Computed values

Compound; Case; Theory; Remark; In 3d BE shift vs. mean In BE of the defect-free film [eV]
In2O3 with an amorphous structure; "In atom (with a share of the trapped electrons; neighbours O at 2.11, 2.15, 2.24 and 2.38 Å; nearest metal In at 3.15 Å; 2.01 Å from the defect) at an O vacancy (charge 0; the missing O was bonded to 4 In; nearest metals In at 2.0 Å, In at 2.1 Å, In at 2.3 Å, In at 2.8 Å and In at 3.4 Å)"; HSE06 ΔSCF on r²SCAN geometries; "not checked against measurements; a learned potential made the glass; the structure isn't a minimum in HSE06; it may ionize in a larger cell"; -0.24